First-principles data

According to MACE-MPA-0 (machine-learned potential), Hf4C3(10-11) (No. 166) (film 14.1 angstroms in thickness) has an E_surf of 2.93 J/m^2.
At the DFT (LDA) level, In4Sb3Se (No. 121) shows a mean density of states in a window of roughly ±0.4 eV centred on E_F of 0.287 states/eV per atom.
According to optB88-vdW, a sheet of AsSe2 (C2/m) (1 layer) has an ionization potential of 5.15 eV.
At the DFT-r2SCAN level, AlCu5(10-10) (No. 189) (film 3.8 angstroms in thickness) shows a calculated E_gap of 0.00 eV.
At the r2SCAN+SOC level, a neutral copper-site vacancy (7-fold site) in Ga2Cu3Y (No. 194) (36-atom supercell, referenced to the pure elements) shows a defect formation enthalpy ΔH_f of 0.69 eV.
According to HISS, Ba4Sr2AlGaO2 (I4/mmm) has a bulk modulus B of 37 GPa.
According to BEEF-vdW, a (010) film of MgZrNi2 (about 10 Å thick (on the ordered crystal's own axes), with Cd for the outermost Mg) has a mean density of states in a window of roughly ±0.2 eV centred on E_F of 0.809 states/eV per atom.
At the v2-sregTM level, PdYAs2 (No. 12) shows a mean density of states in a window of roughly ±0.4 eV centred on E_F of 0.630 states/eV per atom.